Simulation summary

Calculations on vanadium in place of silicon close to where SiO<sub>2</sub> meets the polar surfaces of the 4H polytype of SiC (in 4H-SiC, 1.3 Å from C-face SiO<sub>2</sub>/4H-SiC(000-1) interface 2, site coordinated by 4 C) with TASK (remark: one site in one model; includes a wider rearrangement of the stack; not converged with the cell's size) yield a Hubbard U of the defect level, U_eff, with q = -1 as the middle charge state of 0.77 eV and a Hubbard U of the defect level, U_eff, with q = -2 as the middle charge state of 0.40 eV.